Compound	Symmetry	Case	Functional	Remark	Result
SnSiO4	Cmmm	-1% biaxial strain in the (001) plane	GGA-PBE	without LO-TO splitting	highest optical phonon frequency at Γ 822 cm^-1
rhombohedral iron nickel oxide FeNi6O8	R-3m	-	r²SCAN	-	highest spin magnetic moment among all atomic sites 3.620 μB
tetragonal niobium phosphide NbP	I41md	-2% [110] uniaxial strain	GGA-PBEsol	-	atomic volume 15.4 Å³/atom
orthorhombic Al3As2Sb	C222	-	revTPSS	doubtful: it includes the strain energy of another functional's geometry	energy relative to the ordered I-4m2 structure -0.622 meV atom⁻¹
In4PAs2Sb	Cm	-	GGA-PBEsol	without LO-TO splitting	highest optical phonon frequency at Γ 300 cm^-1
AgCuIn	P3m1	-	RPBE	doubtful: it includes the strain energy of another functional's geometry	E_form 0.11 eV per atom
trigonal indium gallium nitride InGaN2	P3m1	-	PET-OMat-S (machine-learned potential)	-	atomic volume 13.9 Å³/atom
Ti2C	Fd-3m	-1% biaxial strain in the (001) plane	SevenNet-0 (machine-learned potential)	-	strain energy per atom 1.460 meV atom⁻¹; mean in-plane stress σ∥ (positive = tensile) -1.769 GPa